DFT results

Compound & Method & Remark & Relative stability of substitutional O (energy above the lowest-energy O state there) [eV] & Interstitial O energy relative to the most stable O site there [eV] \\
\hline
O diffusion along the Σ7 (21-30)[0001] symmetric tilt grain boundary in hcp Ru & RPBE & the same calculation in r2SCAN missed its lab check & 0.35 & 0.00 \\